DFT results

We ran r2SCAN+rVV10 on the (010) facet of orthorhombic CsYCdSe$_{3}$ [Cmcm, no. 63] and found that its semilocal electron affinity is 0.72 eV and its semilocal ionisation energy is 3.31 eV.

We ran r²SCAN on the (110) facet of monoclinic AgBiW$_{2}$O$_{8}$ (silver bismuth tungstate) [C2/m, no. 12] (remark: about 1.0 eV less on a face of like energy) and found that its semilocal electron affinity is 3.72 eV and its semilocal ionisation energy is 6.67 eV.

We ran r²SCAN on the (010) facet of monoclinic TbMg$_{4}$O(BO$_{3}$)$_{3}$ [Cm, no. 8] (remark: from the mean of two faces 0.9 eV apart; a learned potential puts a cut that couldn't be used 0.34 J/m² lower; the crystal distorts in a learned potential; 4f levels left out) and found that its semilocal electron affinity is 2.26 eV and its semilocal ionisation energy is 7.10 eV.

We ran r2SCAN+rVV10 on the (100) facet of orthorhombic magnesium silicon nitride and found that its semilocal electron affinity is 0.97 eV and its semilocal ionisation energy is 5.72 eV.

We ran r2SCAN+rVV10 on the (001) surface of InGa7N8 [Cm] (remark: from the mean of two faces 0.7 eV apart) and found that its semilocal electron affinity is 3.87 eV and its semilocal ionisation energy is 5.75 eV.

We ran r2SCAN+rVV10 on the (0001) facet of trigonal Nd$_{2}$TeS$_{2}$ [P$\bar{3}$m1, no. 164] (remark: about 0.5 eV less on a face of like energy; 4f levels left out) and found that its semilocal electron affinity is 4.05 eV and its semilocal ionisation energy is 5.91 eV.

When the (100) facet of triclinic Cu$_{2}$InAlSe$_{3}$S [P1, no. 1] is calculated with r2SCAN+rVV10, the semilocal electron affinity is 4.47 eV and the semilocal ionisation energy is 5.29 eV.

When the (010) facet of monoclinic MgZn$_{2}$Te$_{3}$ [Cc, no. 9] is calculated with r2SCAN+rVV10, the semilocal electron affinity is 3.58 eV and the semilocal ionisation energy is 5.68 eV.

Measurements on LiNbO3 (R3c) find an electron affinity of 1.5 eV. We ran r2SCAN+rVV10 on the (11$\bar{2}$6) facet of paraelectric lithium niobate [R$\bar{3}$c, no. 167] (remark: a learned potential puts a cut that couldn't be used 0.10 J/m² lower; the crystal distorts in a learned potential) and found that its semilocal electron affinity is 4.47 eV and its semilocal ionisation energy is 7.47 eV.

When the (010) facet of orthorhombic CsYHgS$_{3}$ [Cmcm, no. 63] is calculated with r2SCAN+rVV10, the semilocal electron affinity is 1.00 eV and the semilocal ionisation energy is 3.49 eV.

When the (101) surface of KAg2AsSe4 [I-42m] is calculated with r2SCAN+rVV10 (remark: about 1.1 eV more on a face of like energy), the semilocal electron affinity is 3.47 eV and the semilocal ionisation energy is 3.66 eV.

We ran r2SCAN+rVV10 on the (110) facet of orthorhombic ZnGeAsP [I2$_{1}$2$_{1}$2$_{1}$, no. 24] (remark: about 0.4 eV less on a face of like energy) and found that its semilocal electron affinity is 4.04 eV and its semilocal ionisation energy is 5.23 eV.

When the (110) surface of In2Si2O7 [C2/m] is calculated with r²SCAN, the semilocal electron affinity is 4.22 eV and the semilocal ionisation energy is 7.84 eV.

We ran r2SCAN+rVV10 on the (001) facet of triclinic Hg$_{2}$CdO$_{2}$(SO$_{4}$) [P$\bar{1}$, no. 2] and found that its semilocal electron affinity is 4.62 eV and its semilocal ionisation energy is 6.48 eV.

We ran r2SCAN+rVV10 on the (100) surface of SiS2 [P21/c] and found that its semilocal electron affinity is 3.39 eV and its semilocal ionisation energy is 6.75 eV.

When the (0001) facet of rhombohedral InGeSe [R$\bar{3}$m, no. 166] is calculated with r2SCAN+rVV10, the semilocal electron affinity is 4.83 eV and the semilocal ionisation energy is 5.23 eV.

In experiments on Cu2ZnSnS4 (I-4), the ionisation energy is 5.28 eV (single crystal, XPS). When the (001) facet of tetragonal Cu$_{2}$ZnSnS$_{4}$ (CZTS) [I$\bar{4}$2m, no. 121] is calculated with r2SCAN+rVV10, the semilocal electron affinity is 4.52 eV and the semilocal ionisation energy is 4.87 eV.

We ran r2SCAN+rVV10 on the (11$\bar{2}$) facet of α-BaZr(PO$_{4}$)$_{2}$ [C2/m, no. 12] and found that its semilocal electron affinity is 2.93 eV and its semilocal ionisation energy is 7.93 eV.

When the (101) surface of Ag2GaAlSe4 [I-4] is calculated with r2SCAN+rVV10, the semilocal electron affinity is 4.36 eV and the semilocal ionisation energy is 5.75 eV.

We ran r²SCAN on the (100) facet of orthorhombic YMoO$_{3}$ [Pnma, no. 62] (remark: about 0.5 eV less on a face of like energy) and found that its semilocal electron affinity is 2.18 eV and its semilocal ionisation energy is 3.68 eV.

When the (010) facet of orthorhombic In$_{4}$Te$_{3}$ (tetraindium tritelluride) [Pnnm, no. 58] is calculated with r²SCAN, the semilocal electron affinity is 4.14 eV and the semilocal ionisation energy is 4.60 eV.